DFT results

Calculations on the reaction Al(C2H5)(Cp)* → Al(Cp)* + C2H5* on Al/Co-terminated CoAl(110) with rev-vdW-DF2 yield a dTS(Al-C), breaking bond of 2.50 Å, a TS imaginary mode frequency with a frozen slab (absolute value) of 83 cm-1, a Bader charge on the adsorbate in the transition state (net) of -0.32 e and a zero-point energy contribution to the forward activation barrier of -0.04 eV.

With DD-PBE0 on r2SCAN+rVV10 geometries, we obtain for BaZrO3 crystallized in a perovskite lattice ((001) film, 0% epitaxial strain, I4/mcm structure) (remark: not checked against measurements; its symmetry isn't settled) a theoretical energy band gap of 5.07 eV.

Calculations on the gas-phase ion-pair formation e⁻ + InPhCl2 → InPhCl⁺ + Cl⁻ + e⁻ with PBE0-D3(BJ)//ωB97X-D3(BJ) (remark: not checked against measurements) yield a thermodynamic threshold energy at 0 K of 7.14 eV.

With HSE06, we obtain for In migration by the interstitial mechanism in HfSiO4 (I41/amd) (path: the lowest for long-range travel along one line, charge +3) (remark: not checked against measurements) a diffusion barrier of 0.31 eV.